| Crystal | Case | Theory | Largest counter-aligned local moment, magnitude within its PAW sphere [μB] | max. local moment magnitude (PAW sphere) [μB] | Calculated E_gap(Γ) for a sheet supercell of 71 atoms [eV] |
|---|---|---|---|---|---|
| one hydrogen atom on free-standing single-layer hexagonal BN containing a single boron vacancy | where it lands | HSE06-D3(BJ) on r²SCAN+rVV10 geometries | 0.61 | 0.61 | 2.44 |